Mg2TiPd9 (space group P4/mmm), substitutional W impurity at the Ti site, sublattice concentration 1/4
functional: optB86b-vdW
remark: doubtful: it includes the strain energy of another functional's geometry
substitution energy: 1.89 eV

MgSnIn4S8 (space group R3m), substitutional Pb impurity at the In site (6-fold site), sublattice concentration 1/8
functional: r2SCAN+rVV10
remark: doubtful: it includes the strain energy of another functional's geometry
substitution energy: 0.58 eV

Ca3Al2O6 (space group I4/mmm), substitutional Se impurity at the O site (next to 1 Al), sublattice concentration 1/30
functional: PBEsol+D3
remark: doubtful: it includes the strain energy of another functional's geometry
substitution energy: 4.40 eV

In3Ga2AlSb6 (space group P-4m2), substitutional B impurity at the Ga site, sublattice concentration 1/4
functional: DFT-LDA
remark: doubtful: it includes the strain energy of another functional's geometry
substitution energy: 2.03 eV

LiBC (space group P63/mmc), substitutional Ge impurity at the B site, sublattice concentration 1/18
functional: DFT-LDA
remark: doubtful: it includes the strain energy of another functional's geometry
substitution energy: 3.97 eV

Sr2MgRh4As3 (space group C222), Ru substituting for Rh (site 2 of 3), 1 in 12
functional: GGA-PBEsol
substitution energy: 0.39 eV

CaScSe2 (space group P4/mmm), substitutional Na impurity at the Ca site, sublattice concentration 1/8
functional: r2SCAN+SOC
substitution energy: 0.86 eV

BaTiO3 (space group C2221), substitutional Cs impurity at the Ba site (site 1 of 2), sublattice concentration 1/6
functional: r²SCAN
substitution energy: 5.58 eV